First-principles data

As₂Te₃, ultrathin sheet, -0.75% uniaxial strain along a shortest lattice vector by DFT (PBE) => electron affinity 3.89 eV
W₂SeTe₃, ultrathin sheet by DFT-LDA (remark: doubtful) => electron affinity 4.04 eV
HfPtS₂Se₂, ultrathin sheet, +0.8% biaxial strain in its plane by SCAN (remark: doubtful) => electron affinity 5.09 eV
lead oxide PbO, ultrathin sheet, +0.5% uniaxial strain along a shortest lattice vector by DFT (PBEsol) => electron affinity 2.05 eV